Relaxed structures from a DFT study of these cases:
- H2 adsorbed on amorphous HfO2 with 6.7 OH per nm², carrying the product of O-H* + MoCp2H2 → O-MoH(C5H5)2* + H2
- the reaction MoH(C5H5)2* + H2 → MoH2(C5H5)2* + H* (with that H on an atom that held the fragment) on amorphous HfO2 with 6.7 OH per nm², carrying the product of O-H* + MoCp2H2 → O-MoH(C5H5)2* + H2
- the reaction MoH(C5H5)2* + H2 → MoH2(C5H5)* + CpH on amorphous HfO2 with 6.7 OH per nm², carrying the product of O-H* + MoCp2H2 → O-MoH(C5H5)2* + H2

They can include metastable forms and reference structures, such as a clean host or a free molecule. Learned potentials proposed many of the starting structures, and made any amorphous part.

A slab (C10H24Hf28MoO63), relaxed in r2SCAN+rVV10 with the first 49 atoms held:
126
Lattice="11.0452 0 0 -0.3012 10.8186 0 0 0 30" pbc="T T F"
H 3.936 6.808 6
O 4.146 7.474 6.655
H 0.503 1.544 7.021
H 2.618 3.776 7.006
O 1.034 0.885 7.479
O 1.971 3.436 7.627
H 6.892 8.544 7.691
O 1.544 9.102 7.87
O 9.528 8.735 8.066
Hf 3.057 7.979 8.209
H 4.377 10.627 8.22
O 2.018 6.307 8.3
O 4.565 9.685 8.312
O 6.901 8.256 8.61
Hf -0.088 9.996 8.558
O 10.165 4.413 8.75
Hf 2.333 1.742 8.914
O 4.261 1.958 8.916
Hf 1.026 4.792 8.981
H 6.879 6.044 8.958
O 9.872 0.572 9.287
O 6.962 5.309 9.578
O 7.57 2.533 9.751
Hf 8.725 8.243 9.782
O 1.72 0.124 9.932
Hf 5.617 9.168 10.042
O 1.548 3.061 10.13
Hf 8.717 4.309 10.109
O 3.958 7.954 10.117
Hf 5.618 2.347 10.356
O 9.403 6.454 10.39
O 10.53 9.066 10.431
O 5.564 0.263 10.567
Hf 8.797 1.012 10.78
O 7.66 9.826 10.836
O 0.983 5.385 10.872
O 5.046 4.194 10.951
O 6.887 7.56 10.973
O 9.74 2.813 11.216
Hf 6.206 5.764 11.69
O 1.466 8.172 11.661
Hf 0.732 10.249 11.7
Hf -0.152 6.857 11.828
Hf 0.517 3.438 11.92
O 7.726 4.499 11.956
O 4.279 2.08 12.061
O 6.846 1.814 12.203
Hf 3.387 7.977 12.179
O 5.192 9.052 12.168
O 9.961 0.176 12.264
O 4.176 6.132 12.349
O 0.992 1.491 12.35
Hf 5.162 0.306 12.637
O 10.285 5.044 12.601
O 2.78 10.194 12.567
Hf 7.382 8.697 12.744
Hf 4.028 3.951 12.814
O 9.407 8.105 12.797
O 2.058 4.017 13.158
O 6.756 6.897 13.474
O 6.705 10.469 13.477
Hf 7.472 3.159 13.588
O 5.804 4.333 13.596
O 0.438 9.912 13.731
O 0.382 6.884 13.925
Hf 10.775 1.069 13.986
O -0.055 3.159 14.226
O 8.852 1.755 14.296
O 2.995 8.11 14.25
O 4.478 0.047 14.547
Hf 10.237 5.16 14.583
O 3.862 2.776 14.718
Hf 10.137 8.618 14.751
Hf 2.244 10.093 14.756
O 8.292 4.702 14.858
H 5.738 4.971 14.942
O 7.932 8.777 14.851
O 6.507 1.892 14.995
Hf 7.868 0.166 15.145
O 1.546 1.218 15.082
Hf 1.903 3.335 15.142
O 3.209 5.226 15.148
Hf 7.438 6.722 15.395
Hf 1.895 6.832 15.383
O 9.604 10.541 15.406
O 9.483 6.852 15.631
O 0.769 5.042 15.824
Hf 4.783 1.489 15.928
O 5.826 5.425 15.855
O 0.979 8.649 15.875
H 10.888 2.746 16.373
O 3.352 0.05 16.72
O 6.477 0.058 16.707
H 6.329 3.342 16.95
Hf 4.144 4.859 16.914
O 2.752 3.267 17.126
O 6.778 7.624 17.052
H 6.033 9.987 17.064
O 5.429 3.114 17.213
O 2.888 6.595 17.234
H 2.64 0.408 17.27
C 10.868 2.653 17.446
H 6.147 7.166 17.626
H 0.044 0.462 17.685
H 3.01 7.13 18.021
C 10.988 1.436 18.141
H 10.556 4.759 18.068
C 10.658 3.722 18.343
O 4.901 5.707 18.608
H 4.757 2.638 18.992
Mo 1.669 2.817 18.985
H 1.746 4.486 19.005
H 5.675 5.294 18.999
H 3.475 0.343 19.47
C 10.8 1.755 19.525
C 3.938 2.509 19.681
C 10.607 3.169 19.658
C 3.224 1.31 19.879
H 10.715 1.034 20.318
C 3.349 3.549 20.431
H 3.681 4.575 20.437
H 10.375 3.709 20.561
C 2.178 1.61 20.812
C 2.242 3.002 21.145
H 1.52 0.886 21.258
H 1.628 3.524 21.86

A slab (C5H20Hf28MoO63), relaxed in r2SCAN+rVV10 with the first 49 atoms held:
117
Lattice="11.0452 0 0 -0.3012 10.8186 0 0 0 30" pbc="T T F"
H 3.936 6.808 6
O 4.146 7.474 6.655
H 0.503 1.544 7.021
H 2.618 3.776 7.006
O 1.034 0.885 7.479
O 1.971 3.436 7.627
H 6.892 8.544 7.691
O 1.544 9.102 7.87
O 9.528 8.735 8.066
Hf 3.057 7.979 8.209
H 4.377 10.627 8.22
O 2.018 6.307 8.3
O 4.565 9.685 8.312
O 6.901 8.256 8.61
Hf -0.088 9.996 8.558
O 10.165 4.413 8.75
Hf 2.333 1.742 8.914
O 4.261 1.958 8.916
Hf 1.026 4.792 8.981
H 6.879 6.044 8.958
O 9.872 0.572 9.287
O 6.962 5.309 9.578
O 7.57 2.533 9.751
Hf 8.725 8.243 9.782
O 1.72 0.124 9.932
Hf 5.617 9.168 10.042
O 1.548 3.061 10.13
Hf 8.717 4.309 10.109
O 3.958 7.954 10.117
Hf 5.618 2.347 10.356
O 9.403 6.454 10.39
O 10.53 9.066 10.431
O 5.564 0.263 10.567
Hf 8.797 1.012 10.78
O 7.66 9.826 10.836
O 0.983 5.385 10.872
O 5.046 4.194 10.951
O 6.887 7.56 10.973
O 9.74 2.813 11.216
Hf 6.206 5.764 11.69
O 1.466 8.172 11.661
Hf 0.732 10.249 11.7
Hf -0.152 6.857 11.828
Hf 0.517 3.438 11.92
O 7.726 4.499 11.956
O 4.279 2.08 12.061
O 6.846 1.814 12.203
Hf 3.387 7.977 12.179
O 5.192 9.052 12.168
O 9.967 0.174 12.259
O 0.993 1.49 12.344
O 4.179 6.12 12.347
Hf 5.159 0.297 12.626
O 10.292 5.044 12.601
O 2.789 10.189 12.55
Hf 7.383 8.698 12.745
Hf 4.045 3.961 12.818
O 9.406 8.103 12.792
O 2.078 3.972 13.155
O 6.747 6.893 13.474
O 6.703 10.469 13.48
Hf 7.499 3.147 13.589
O 5.812 4.303 13.61
O 0.448 9.915 13.732
O 0.383 6.885 13.92
Hf 10.787 1.068 13.991
O -0.062 3.16 14.209
O 3.002 8.116 14.242
O 8.861 1.739 14.267
O 4.477 0.061 14.529
Hf 10.238 5.161 14.587
Hf 10.148 8.614 14.749
O 8.296 4.706 14.818
O 7.939 8.773 14.842
Hf 2.248 10.091 14.766
O 3.885 2.816 14.917
H 5.823 4.864 14.932
Hf 7.899 0.15 15.141
O 1.563 1.242 15.065
O 6.553 1.903 15.055
Hf 1.865 3.341 15.111
O 3.224 5.242 15.087
Hf 7.442 6.709 15.382
Hf 1.903 6.831 15.377
O 9.616 10.533 15.391
O 9.476 6.851 15.625
O 0.779 5.041 15.803
O 5.908 5.308 15.866
O 0.986 8.64 15.864
Hf 4.861 1.41 15.96
O 3.077 10.798 16.693
O 6.208 10.81 16.701
Hf 4.202 4.845 16.833
O 6.682 7.64 16.978
H 6.075 9.904 17.028
O 2.546 3.48 17.187
O 2.969 6.585 17.175
H 2.712 0.276 17.338
O 5.113 2.937 17.492
H 6.109 7.164 17.596
H 6.037 3.033 17.749
H 3.089 7.062 17.999
H 1.386 1.248 18.108
O 4.876 5.667 18.56
Mo 2.096 2.613 18.773
H 0.498 3.094 18.882
H 5.559 5.249 19.088
H 3.765 0.397 19.78
C 3.049 1.122 20.135
H 0.834 10.795 20.121
C 1.66 0.887 20.361
C 3.326 2.473 20.545
H 4.29 2.958 20.534
C 1.077 2.059 20.859
C 2.081 3.065 20.958
H 0.029 2.2 21.065
H 1.937 4.069 21.323

A slab (C5H20Hf28MoO63), relaxed in r2SCAN+rVV10 with the first 49 atoms held:
117
Lattice="11.0452 0 0 -0.3012 10.8186 0 0 0 30" pbc="T T F"
H 3.936 6.808 6
O 4.146 7.474 6.655
H 0.503 1.544 7.021
H 2.618 3.776 7.006
O 1.034 0.885 7.479
O 1.971 3.436 7.627
H 6.892 8.544 7.691
O 1.544 9.102 7.87
O 9.528 8.735 8.066
Hf 3.057 7.979 8.209
H 4.377 10.627 8.22
O 2.018 6.307 8.3
O 4.565 9.685 8.312
O 6.901 8.256 8.61
Hf -0.088 9.996 8.558
O 10.165 4.413 8.75
Hf 2.333 1.742 8.914
O 4.261 1.958 8.916
Hf 1.026 4.792 8.981
H 6.879 6.044 8.958
O 9.872 0.572 9.287
O 6.962 5.309 9.578
O 7.57 2.533 9.751
Hf 8.725 8.243 9.782
O 1.72 0.124 9.932
Hf 5.617 9.168 10.042
O 1.548 3.061 10.13
Hf 8.717 4.309 10.109
O 3.958 7.954 10.117
Hf 5.618 2.347 10.356
O 9.403 6.454 10.39
O 10.53 9.066 10.431
O 5.564 0.263 10.567
Hf 8.797 1.012 10.78
O 7.66 9.826 10.836
O 0.983 5.385 10.872
O 5.046 4.194 10.951
O 6.887 7.56 10.973
O 9.74 2.813 11.216
Hf 6.206 5.764 11.69
O 1.466 8.172 11.661
Hf 0.732 10.249 11.7
Hf -0.152 6.857 11.828
Hf 0.517 3.438 11.92
O 7.726 4.499 11.956
O 4.279 2.08 12.061
O 6.846 1.814 12.203
Hf 3.387 7.977 12.179
O 5.192 9.052 12.168
O 9.964 0.17 12.257
O 4.177 6.129 12.338
O 0.993 1.492 12.354
O 2.784 10.195 12.548
Hf 5.148 0.3 12.629
O 10.283 5.045 12.598
Hf 7.378 8.702 12.745
Hf 4.033 3.965 12.824
O 9.413 8.097 12.793
O 2.063 4.013 13.18
O 6.744 6.898 13.473
O 6.687 10.467 13.487
Hf 7.479 3.147 13.586
O 5.809 4.31 13.595
O 0.439 9.904 13.727
O 0.404 6.858 13.928
Hf 10.759 1.059 13.986
O -0.08 3.146 14.208
O 8.84 1.726 14.265
O 3.002 8.146 14.251
O 4.457 0.089 14.534
Hf 10.23 5.124 14.576
Hf 10.136 8.613 14.744
O 3.876 2.818 14.84
O 8.304 4.689 14.817
O 7.943 8.777 14.831
Hf 2.243 10.095 14.762
H 5.835 4.852 14.995
Hf 7.882 0.146 15.148
O 1.539 1.205 15.075
O 6.538 1.912 15.057
Hf 1.878 3.243 15.125
O 3.315 5.4 15.106
Hf 7.423 6.703 15.379
Hf 1.901 6.847 15.358
O 9.607 10.529 15.394
O 9.472 6.839 15.603
O 0.783 5.025 15.822
O 5.937 5.291 15.907
O 0.986 8.651 15.873
Hf 4.85 1.445 15.969
O 3.373 0.003 16.698
O 6.478 0.013 16.697
Hf 4.149 4.859 16.872
O 6.659 7.677 16.937
O 2.531 3.59 17.037
H 6.036 9.933 17.04
H 2.729 0.18 17.392
O 5.135 3.002 17.44
H 9.113 4.769 17.447
O 2.53 6.326 17.373
H 6.071 7.202 17.548
H 6.074 3.151 17.603
H 0.382 2.963 17.848
H 10.539 7.059 17.847
Mo 0.955 4.542 18.01
H 2.821 6.851 18.126
C 9.826 4.961 18.235
O 4.84 5.931 18.441
C 10.585 6.164 18.444
H 5.418 5.586 19.124
H 1.882 3.898 19.26
C 10.138 4.058 19.295
H 9.74 3.064 19.415
C 0.332 5.958 19.623
C 0.033 4.671 20.146
H 1.03 6.656 20.056
H 0.469 4.229 21.025
